DFT results

Task: estimate the RPBE result for Ir self-diffusion along the Σ5 (001) twist grain boundary in fcc Ir (remark: the same calculation in r2SCAN missed its lab check).
Answer: V_Ir migration barrier along [310] 0.99 eV and V_Ir migration barrier along [-130] 0.99 eV